{"compound": "three-step thermal ALD of Mo on the Mo(110) surface with sequential MoCl₄, CH₃CH₂I and H₂ exposures", "system": "doses: 10 Pa for 2 s then 100 Pa for 10 s then 100 Pa for 10 s, with 5 s purges", "method": "a mean-field microkinetic model on optB88-vdW//rev-vdW-DF2 (worse than guessing on published processes)", "remark": "this model missed its lab check; no growth of Mo; that may be false, as this functional puts deposition too far uphill; not yet steady", "net Mo growth per cycle (300 °C) [atoms/nm²]": 0.0092}